DFT results

orthorhombic Hf₃W (Immm, no. 71), in the unit cell of Ta₃W | DFT (r2SCAN) | average nearest-neighbor distance 2.710 Å | avg. NN distance at the Hf site (14 neighbors) 3.026 Å
trigonal Nb₂MoO₆ (P3̄1m, no. 162) | DFT-PBEsol | volume 11.1 Å³/atom
monoclinic Pb₂SnZnS₄ (Pm, no. 6) | hybrid DFT (HSE06) | a 7.023 Å | lattice constant b 3.841 Å | c 8.976 Å | mass density 5.246 g/cm³ | average nearest-neighbor distance 2.502 Å | conventional-cell β 108.2 degrees
Pb3SnSe2Te2 (R3m) | PET-MAD-S 1.6 (machine-learned potential) | lowest optical phonon frequency at Γ (imaginary shown as negative) 24.57 cm⁻¹
CuSiSbS (R3m) | DFT-PBEsol | lowest optical phonon frequency at Γ (imaginary shown as negative) 56.19 cm⁻¹ | absorption edge at α = 10 μm⁻¹ 1.568 eV | reflectivity at 589 nm 40.42 % | refractive index at 589 nm 4.210 | 589 nm extinction coefficient 1.059 | refractive index at 193 nm 1.641
tetragonal ScSiGeTaO₈ (I4̄m2, no. 119), biaxially strained by +1.6% in the (001) plane | DFT-PBEsol | volume 11.0 Å³/atom
tetragonal NbCo₂Al₃ (P4/mmm, no. 123) | DFT-PBEsol | density of states N(E) averaged over approximately EF ± 0.2 eV 0.567 states/eV per atom | shear modulus (VRH average) 102.3 GPa | Hill-averaged Young's modulus 257.2 GPa | C11 300.5 GPa | C12 110.7 GPa | C13 130.2 GPa
hexagonal ZrS (P6₃/mmc, no. 194) | DFT-PBEsol | mass density 5.978 g/cm³ | average nearest-neighbor distance 2.614 Å | a 3.356 Å | c 7.021 Å | shortest Zr nearest-neighbor distance 2.614 Å
tetragonal TiIrGa₅ (P4/mmm, no. 123) | DFT (r2SCAN) | density of states N(E) averaged over approximately EF ± 0.2 eV 0.428 states/eV per atom
monoclinic C₁₂H₁₂S₄ (P2₁/c, no. 14) | PET-MAD-S 1.6+D3(BJ) (machine-learned potential) | lowest optical phonon frequency at Γ (imaginary shown as negative) 15.10 cm⁻¹
cubic MoGa₆ (Fm3̄m, no. 225) | PET-OMat-S (machine-learned potential) | volume 17.2 Å³/atom
rhombohedral Lu₃RhO (R3̄c, no. 167) | PET-OMat-S (machine-learned potential) | lowest optical phonon frequency at Γ (imaginary shown as negative) 29.90 cm⁻¹
rhombohedral GaInS₂ (R3̄m, no. 166) | PET-MAD-S 1.6 (machine-learned potential) | C44 21.13 GPa | Poisson's ratio (Hill) 0.307 | longitudinal sound speed in the polycrystalline material 4.226 km/s | S-wave velocity of the polycrystalline material 2.229 km/s | Debye temperature from elastic wave velocities 270.3 K
tetragonal Co₄AuSn₅ (P4/mmm, no. 123), in the unit cell of Co₄AuGa₅ | DFT (r2SCAN) | reflectivity at 589 nm 54.48 % | refractive index at 589 nm 2.417 | 589 nm extinction coefficient 3.093 | refractive index at 193 nm 2.439 | 193 nm extinction coefficient 2.313
cubic NbCo₄Pt (F4̄3m, no. 216) | MACE-MPA-0 (machine-learned potential) | bulk modulus B0 218 GPa
tetragonal Sc₄MoIr₃ (I4/mmm, no. 139) | rev-vdW-DF2 (remark: doubtful) | spin polarization around the Fermi energy -15.72 % | largest on-site spin moment 0.449 μ_B
monoclinic HSbTe₂ (C2/m, no. 12) | ωB97X | computed Eg^dir 5.236 eV | optical transition energy (median) 7.740 eV
Ga₂Si₂P₃Br₃, nanosheet | hybrid DFT (HSE06) | average nearest-neighbor distance 2.234 Å | geometric thickness (center to center of the outermost atoms) 4.018 Å | a 6.511 Å | avg. NN distance at the Ga site (3 neighbors) 2.291 Å
Ti4Pd2Si3Ge (Amm2) | hybrid DFT (HSE06) | density of states N(E) averaged over approximately EF ± 0.2 eV 0.333 states/eV per atom
tetragonal Hf₈CoPd₃ (P4/mmm, no. 123) | v2-sregTM | net spin moment 0.06 μ_B/atom
rhombohedral CoCu₂Al₄ (R3̄m, no. 166) | hybrid DFT (HSE06) | density of states N(E) averaged over approximately EF ± 0.2 eV 0.248 states/eV per atom | spin polarization around the Fermi energy 5.96 % | largest on-site spin moment 1.861 μ_B
monoclinic PbSnZnSe₃ (P2₁/m, no. 11) | hybrid DFT (HSE06) | mass density 5.964 g/cm³ | average nearest-neighbor distance 2.641 Å | a 9.081 Å | lattice constant b 4.124 Å | c 9.376 Å | conventional-cell β 95.00 degrees
trigonal CdGeAl₂O₅ (P3m1, no. 156) | r2SCAN+rVV10 | E_form -2.07 eV per atom
orthorhombic FeCo₄Ni₃ (Pmm2, no. 25) | DFT-PBEsol | longitudinal sound speed in the polycrystalline material 6.380 km/s | S-wave velocity of the polycrystalline material 3.413 km/s | Debye temperature from elastic wave velocities 518.4 K